First-principles data

## CO-precovered (3.0 nm⁻²), Si-terminated Mo3Si(110) with adsorbed SiH4, periodic surface cell of 1.35 square nanometres
rev-vdW-DF2 results
shortest Si–Mo bond length between adsorbate and surface: 2.64 angstrom
minimum Si-Si bond length between adsorbate and surface: 2.76 angstrom
shortest H–Mo bond length between adsorbate and surface: 1.82 angstrom
maximum Si-H bond length within the adsorbate: 1.71 angstrom